Computed values

## cyclo[C(CH₂CH₃)CH₂CH₂CHCHCH](ads) on Ru(0001)
r2SCAN+rVV10//rev-vdW-DF2 results
remark: the same calculation in rev-vdW-DF2 missed its lab check on binding energies
harmonic Gibbs free energy of adsorption at 10 Pa and 200 °C: -1.63 eV
harmonic Gibbs free energy of adsorption at 10 Pa and 300 °C: -1.33 eV
harmonic Gibbs free energy of adsorption at 10 Pa and 400 °C: -1.04 eV

## BH₃ adsorbate on Mo(110)
rev-vdW-DF2 results
remark: this method missed its lab check on binding energies
harmonic Gibbs free energy of adsorption at 10 Pa and 200 °C: -1.77 eV
harmonic Gibbs free energy of adsorption at 10 Pa and 300 °C: -1.52 eV
harmonic Gibbs free energy of adsorption at 10 Pa and 400 °C: -1.27 eV